- intermediate of the gas-phase ligand exchange Ni(CH2CHCH2)Cp + Al(C2H5)3 → Ni(C2H5)Cp + Al(CH2CHCH2)(C2H5)2, singlet, with both the old and the new bonds: PW6B95-D3(BJ)//ωB97X-D3(BJ) (remark: not checked against measurements) enthalpy at 298 K relative to the separated reactants -18.3 kJ/mol
- intermediate complex in the gas-phase oxidative addition reaction of RhCl(CO)2 with GeH4 yielding RhH(GeH3)Cl(CO)2, singlet, with both the old and the new bonds: PBE0-D3(BJ)//ωB97X-D3(BJ) (remark: not checked against measurements) enthalpy at 298 K relative to the separated reactants -73.1 kJ/mol
- reactant adduct in the vapor-phase ligand-exchange step Si(OCH3)4 + AlCl3 → SiCl(OCH3)3 + Al(CH3O)Cl2, singlet: r2SCAN-D4//ωB97X-D3(BJ) (remark: not checked against measurements) enthalpy at 298 K relative to the separated reactants -132.7 kJ/mol
- pre-reaction complex of the gas-phase protolysis ScBr2F + HF → ScBrF2 + HBr, singlet: PW6B95-D3(BJ)//ωB97X-D3(BJ) (remark: not checked against measurements) enthalpy at 298 K relative to the separated reactants -74.5 kJ/mol
- intermediate of the gas-phase oxidative addition Ru(Me-amd)2(CO) + HI → RuH(Me-amd)2I(CO), singlet, with both the old and the new bonds; Me-amd: N,N'-dimethylacetamidinate: ωB97M-V//ωB97X-D3(BJ) (remark: not checked against measurements) enthalpy at 298 K relative to the separated reactants -79.7 kJ/mol
- reactant complex of the gas-phase abstraction Co(Me-amd)2 + CH3 → Co(CH3NC(CH3)NCH2)(Me-amd) + CH4, triplet; Me-amd: N,N'-dimethylacetamidinate: ωB97M-V//ωB97X-D3(BJ) (remark: not checked against measurements) enthalpy at 298 K relative to the separated reactants -64.6 kJ/mol
- ligand-exchange intermediate for NbH2Cl3(g) + BH3(g) → NbH3Cl2(g) + BH2Cl(g), singlet, with both the old and the new bonds: ωB97M-V//ωB97X-D3(BJ) (remark: not checked against measurements) enthalpy at 298 K relative to the separated reactants -91.4 kJ/mol
- reactant complex of the gas-phase reaction MoCp2 + Si(OH)(OSiH3)3 → MoH(OSi(OSiH3)3)Cp2, triplet; second reactant: a molecular model of a lone silanol; surface modeled: silica: PW6B95-D3(BJ)//ωB97X-D3(BJ) (remark: not checked against measurements) enthalpy at 298 K relative to the separated reactants -45.4 kJ/mol
- the reactant complex of the gas-phase protolysis PtCl2(CO)2 + (CH3)2NNH2 → Pt(CH3N(CH3)NH)Cl(CO)2 + HCl, singlet: ωB97M-V//ωB97X-D3(BJ) (remark: not checked against measurements) enthalpy at 298 K relative to the separated reactants -40.0 kJ/mol
- the product complex of the gas-phase reaction Ti(N(CH3)2)4 + SiH3NHSiH3 → Ti(N(SiH3)2)(N(CH3)2)3 + HN(CH3)2, singlet; second reactant: a molecular model of an imide bridge; surface modeled: silicon nitride: ωB97M-V//ωB97X-D3(BJ) (remark: not checked against measurements) enthalpy at 298 K relative to the separated reactants -63.5 kJ/mol
- gas-phase NiHCl + AlH3 ligand-exchange product complex before dissociation into NiH2 and AlH2Cl, triplet: PBE0-D3(BJ)//ωB97X-D3(BJ) (remark: not checked against measurements) enthalpy at 298 K relative to the separated reactants -175.8 kJ/mol
- intermediate of the gas-phase ligand exchange Rh(EtCp)(CO)2 + AlH3 → RhH(CO)2 + AlH2(EtCp), singlet, with both the old and the new bonds: ωB97M-V//ωB97X-D3(BJ) (remark: not checked against measurements) enthalpy at 298 K relative to the separated reactants -52.3 kJ/mol
- the reactant complex of the gas-phase addition MoO2(acac)2 + N2H4 → MoO(NH2NH)(acac)2(OH), singlet; acac: acetylacetonate: ωB97M-V//ωB97X-D3(BJ) (remark: not checked against measurements) enthalpy at 298 K relative to the separated reactants -34.2 kJ/mol
- gas-phase InF3 + SiCl(CH3)3 ligand-exchange product complex before dissociation into InClF2 and SiF(CH3)3, singlet: ωB97M-V//ωB97X-D3(BJ) (remark: not checked against measurements) enthalpy at 298 K relative to the separated reactants -179.7 kJ/mol
- gas-phase In(C2H5)(CH3)2 + Zn(C2H5)2 ligand-exchange product complex before dissociation into In(C2H5)2(CH3) and Zn(C2H5)(CH3), singlet: PW6B95-D3(BJ)//ωB97X-D3(BJ) (remark: not checked against measurements) enthalpy at 298 K relative to the separated reactants -35.1 kJ/mol
- gas-phase MoO2Cl2 + Ga(CH3)3 ligand-exchange product complex before dissociation into MoO2(CH3)Cl and Ga(CH3)2Cl, singlet: r2SCAN-D4//ωB97X-D3(BJ) (remark: not checked against measurements) enthalpy at 298 K relative to the separated reactants -96.5 kJ/mol
- the product complex of the gas-phase abstraction V(N(CH3)2)4 + OH → V(CH3NCH2)(N(CH3)2)3 + H2O, triplet: ωB97M-V//ωB97X-D3(BJ) (remark: not checked against measurements) enthalpy at 298 K relative to the separated reactants -196.8 kJ/mol
- gas-phase WH(CH3)5 + SiH4 ligand-exchange product complex before dissociation into WH2(CH3)4 and SiH3CH3, singlet: r2SCAN-D4//ωB97X-D3(BJ) (remark: not checked against measurements) enthalpy at 298 K relative to the separated reactants -106.7 kJ/mol
- the reactant complex of the gas-phase abstraction VCl4 + SiCl3 → VCl3 + SiCl4, triplet: PW6B95-D3(BJ)//ωB97X-D3(BJ) (remark: not checked against measurements) enthalpy at 298 K relative to the separated reactants -13.8 kJ/mol
- product complex of the gas-phase protolysis ScCp2Cl + HI → ScCpClI + CpH, singlet: ωB97M-V//ωB97X-D3(BJ) (remark: not checked against measurements) enthalpy at 298 K relative to the separated reactants -62.7 kJ/mol
- the reactant complex of the gas-phase insertion MoI4 + SiH2 → Mo(SiH2I)I3, triplet: r2SCAN-D4//ωB97X-D3(BJ) (remark: not checked against measurements) enthalpy at 298 K relative to the separated reactants -117.1 kJ/mol
- reactant complex of the gas-phase ligand exchange Ni(EtCp)2 + AlCl3 → Ni(EtCp)Cl + Al(EtCp)Cl2, triplet: ωB97M-V//ωB97X-D3(BJ) (remark: not checked against measurements) enthalpy at 298 K relative to the separated reactants -89.8 kJ/mol
- gas-phase TaH3(CH3O)2 + SiH4 ligand-exchange product complex before dissociation into TaH4(CH3O) and SiH3OCH3, singlet: PW6B95-D3(BJ)//ωB97X-D3(BJ) (remark: not checked against measurements) enthalpy at 298 K relative to the separated reactants 39.7 kJ/mol
- pre-reaction complex of the gas-phase protolysis Al(CH3)2Cl + H2O2 → Al(CH3)(OOH)Cl + CH4, singlet: ωB97M-V//ωB97X-D3(BJ) (remark: not checked against measurements) enthalpy at 298 K relative to the separated reactants -83.3 kJ/mol
- the reactant complex of the gas-phase insertion SiH2I2 + SiHCl → SiH2ClSiHI2, singlet: r2SCAN-D4//ωB97X-D3(BJ) (remark: not checked against measurements) enthalpy at 298 K relative to the separated reactants -35.4 kJ/mol
- product complex of the gas-phase silylation Ir(cod)Cp + SiH4 → Ir(SiH3)(cod) + CpH, singlet; cod: 1,5-cyclooctadiene: ωB97M-V//ωB97X-D3(BJ) (remark: not checked against measurements) enthalpy at 298 K relative to the separated reactants -12.8 kJ/mol
- product complex of the gas-phase abstraction Ti(N(CH3)2)2Cl2 + OH → Ti(CH3NCH2)(N(CH3)2)Cl2 + H2O, doublet: ωB97M-V//ωB97X-D3(BJ) (remark: not checked against measurements) enthalpy at 298 K relative to the separated reactants -261.9 kJ/mol
- the reactant complex of the gas-phase ligand exchange GaHF2 + AlH3 → GaH2F + AlH2F, singlet: ωB97M-V//ωB97X-D3(BJ) (remark: not checked against measurements) enthalpy at 298 K relative to the separated reactants -77.6 kJ/mol
- product complex for the gas-phase silylation reaction ZrF4 + SiHCl3 → Zr(SiCl3)F3 + HF, singlet: r2SCAN-D4//ωB97X-D3(BJ) (remark: not checked against measurements) enthalpy at 298 K relative to the separated reactants 153.4 kJ/mol
- reactant adduct in the vapor-phase ligand-exchange step In(CH3)Cl2 + Al(CH3)3 → In(CH3)2Cl + Al(CH3)2Cl, singlet: ωB97M-V//ωB97X-D3(BJ) (remark: not checked against measurements) enthalpy at 298 K relative to the separated reactants -34.1 kJ/mol
- reactant complex of the gas-phase protolysis CuI + (CH3)2NNH2 → Cu(CH3N(CH3)NH) + HI, singlet: r2SCAN-D4//ωB97X-D3(BJ) (remark: not checked against measurements) enthalpy at 298 K relative to the separated reactants -174.1 kJ/mol
- the reactant complex of the gas-phase silylation MoF5 + SiH2Cl2 → Mo(SiHCl2)F4 + HF, doublet: ωB97M-V//ωB97X-D3(BJ) (remark: not checked against measurements) enthalpy at 298 K relative to the separated reactants -32.1 kJ/mol